compound, symmetry, case, theory, remark, result
MnAu6Cd2, C2/m, -, PET-OMat-S (machine-learned potential), not the ground state, atomic volume 18 Å³ per atom
La₂Te₅, P2₁/m, "Cl at the Te position (site 5 of 5), 1 in 20", r²SCAN+D3(BJ), -, unit-cell parameter a 4.470 Å; unit cell dimension b 4.490 Å; c lattice constant 22.70 Å; ⟨d⟩ from the doped site to its 6 NNs 3.103 Å; relative change in mean atomic volume 0.943 %